{"compound": "tetragonal CuPS3", "space_group": "P4_2/mnm, tetragonal", "method": "r2SCAN", "formation energy [eV per atom]": -0.31}
{"compound": "cubic Cd2Pt", "space_group": "Fm-3m, cubic", "method": "r2SCAN", "formation energy [eV per atom]": -0.30}
{"compound": "orthorhombic CuSc2CaC4", "space_group": "Immm, orthorhombic", "method": "PBE", "formation energy [eV per atom]": -0.13}
{"compound": "monoclinic Sc2SeS2", "space_group": "C2/m, monoclinic", "method": "HSE06", "formation energy [eV per atom]": -2.08}